Calculated properties

TiCoNiSi6 (P3m1), at 5 GPa by DFT-PBE => (V − V0)/V0 -3.202 %
1T-tin(IV) sulfide, under an applied pressure of 4.5 GPa by PBE+D3(BJ) => (V − V0)/V0 -9.703 %
PbSe2Zn (P3m1), under an applied pressure of 2 GPa by DFT-PBE => (V − V0)/V0 -5.426 %
CdCuInO3 (P3m1), under an applied pressure of 15 GPa by DFT-r2SCAN => (V − V0)/V0 -8.946 %
MoO9Te2 (P-3m1), under an applied pressure of 10 GPa by DFT-PBE => (V − V0)/V0 -4.703 %
MgS2SeZn2 (P3m1), under an applied pressure of 2 GPa by DFT-PBE => (V − V0)/V0 -3.064 %
Ga4N3Sb (P3m1), under an applied pressure of 0.5 GPa by r2SCAN+rVV10 => (V − V0)/V0 -0.719 %
MoS8VW2 (P3m1), under an applied pressure of 2 GPa by PBE+D3(BJ) => (V − V0)/V0 -3.368 %
HfO6Sr2Ti (P4/mmm), under an applied pressure of 10 GPa by DFT-PBE => (V − V0)/V0 -5.321 %
IMoP (P-6m2), under an applied pressure of 2 GPa by rev-vdW-DF2 => (V − V0)/V0 -3.293 %
ordered Sc0.5In0.5N (P4/mmm), under an applied pressure of 3 GPa by DFT-PBE => (V − V0)/V0 -1.616 %
HfZrO4 (P-4m2), at 12 GPa by DFT-PBEsol => (V − V0)/V0 -5.207 %
O8SiSn2W (R3m), under an applied pressure of 1 GPa by DFT-r2SCAN => (V − V0)/V0 -1.467 %
Mg2SnZnO4 (I4mm), at 2 GPa by DFT-PBEsol => (V − V0)/V0 -2.140 %
TaMoN2 (P-6m2), at 4 GPa by DFT-PBE => (V − V0)/V0 -1.172 %
Ge6Si5Ta (P-4m2), under an applied pressure of 4 GPa by DFT-PBEsol => (V − V0)/V0 -4.417 %
ordered In0.5Al0.5Sb (P-4m2), under an applied pressure of 8 GPa by DFT (LDA) => (V − V0)/V0 -11.03 %
CdSn2CuO4 (P4mm), at 2 GPa by rev-vdW-DF2 => (V − V0)/V0 -5.496 %
La2ScAlO6 (P4/mmm), at 4.5 GPa by DFT (LDA) => (V − V0)/V0 -2.119 %
BiO6SbSr (P312), under an applied pressure of 15 GPa by DFT-PBEsol => (V − V0)/V0 -13.13 %
LaScO3 (P3m1), at 2 GPa by DFT-r2SCAN => (V − V0)/V0 -1.614 %
BrMnN (P-6m2), under an applied pressure of 2 GPa by rVV10 (remark: not the ground state) => (V − V0)/V0 -4.962 %
I7SeTa3 (P63mc), under an applied pressure of 8 GPa by PBE+D3(BJ) => (V − V0)/V0 -14.30 %
Ge2SnMgO4 (P4mm), at 6 GPa by rVV10 => (V − V0)/V0 -13.05 %
C3HfV4 (P63/mmc), under an applied pressure of 5 GPa by DFT-r2SCAN => (V − V0)/V0 -2.141 %
CaO6SrTi2 (P4/mmm), under an applied pressure of 7.5 GPa by DFT-PBE => (V − V0)/V0 -3.905 %
ordered Si1.5Ge0.5C (P3m1), under an applied pressure of 1 GPa by rev-vdW-DF2 => (V − V0)/V0 -1.432 %
FPW (P-6m2), under an applied pressure of 1 GPa by PBE+D3(BJ) => (V − V0)/V0 -1.692 %
AlGaO6Sc2 (R3), under an applied pressure of 7.5 GPa by DFT-PBEsol => (V − V0)/V0 -3.729 %
Al3CNi9 (P4/mmm), under an applied pressure of 6 GPa by DFT-PBE => (V − V0)/V0 -3.030 %
HfO6Sn3 (P4/mmm), under an applied pressure of 6 GPa by DFT-PBEsol => (V − V0)/V0 -3.162 %
AlCHfW (P-6m2), under an applied pressure of 8 GPa by DFT-PBEsol => (V − V0)/V0 -3.926 %